Simulation summary

HSEsol predicts that the (100) surface of CdZn2Te3 [Cmc21] (19.7 Å film) has an E_vac − E_CBM of 3.59 eV.
DFT-HSE06 gives a neutral O-site vacancy (next to 1 Ca and 3 In) in CaIn5O8 [#216] (vs. pure elements, 56 atoms/cell) (remark: doubtful: it includes the strain energy of another functional's geometry) a formation energy E_f of 4.49 eV.
DFT (LDA) predicts that a (100)-oriented film of BeZn2Te3 (approximately 8 Å thick, {110} in cubic notation, with selenium replacing the outermost tellurium) has an E_vac − E_VBM of 5.64 eV.
MACE-MPA-0 (machine-learned potential) gives Si substituting for Al (site 2 of 2) in BaAl4O7 [C2/c] (1 in 8) a substitution energy E_sub of 1.37 eV.
DFT-r2SCAN predicts that the (10-10) surface of B8 barium monoxide (film 13.0 angstroms in thickness) has an E_vac − E_VBM of 1.83 eV. In the lab, BaO (Fm-3m) shows an ionisation energy of 5 eV (photoemission threshold).
DFT-HSE06 gives the (0 1 0) surface of CsCuAs [#12] (film 4.1 angstroms in thickness) a calculated minimum direct band gap of 0.507 eV.
r²SCAN+rVV10 predicts that Mn on the Cu site in CuAlTe2 (copper aluminum telluride) [#122] (1-in-8 replacement) has a net magnetic moment of the simulation cell (spin only) of 4.074 μ_B and a maximum local spin moment of 4.017 μ_B.
DFT-r2SCAN predicts that Ag on the Ge site (site 1 of 3) in IrGe4 [#152] (1-in-24 replacement) has an electronic density of states near the Fermi level (within about 0.4 eV) of 0.250 states/eV per atom.